Simulation summary

| Formula | Space group | Theory | Result |
|---|---|---|---|
| Ag2EuSiSe4 | #23 | r²SCAN+U, with Eu²⁺ and U = 5 eV | energy position of the first unoccupied 4f state from r²SCAN+U 8.4 eV; uppermost filled 4f level position calculated with r2SCAN + Hubbard U -2.1 eV |
| ZrMnCoNi | #216 | r2SCAN | largest atom-resolved magnetic moment 3.88 μB; μ_0M 1.21 T; Fermi-level spin polarization magnitude 80 %; magnetic energy difference ΔE = E_other − E_FM (lowest-energy other order) 75 meV per magnetic atom |
| LuMnNi4 | #186 | r2SCAN | computed band-gap energy 0.00 eV |
| KNbO2 | #8 | HSE06 | computed smallest direct gap 2.02 eV |
| Cs3NiF5 | #123 | r²SCAN+U | formation energy from the elements -2.74 eV per atom |
| KCo2O4 | #12 | r2SCAN | formation energy from the elements -1.43 eV per atom |
| Na2FeIO6 | #146 | r2SCAN | ρ_calc 4.37 g/cm3; decomposition energy ΔE_d (compound minus competing phases) -26 meV per atom; E_coh per atom 3.77 eV per atom |
| K4Ag2O | #139 | r2SCAN | cell volume per atom 34.0 Å³/atom |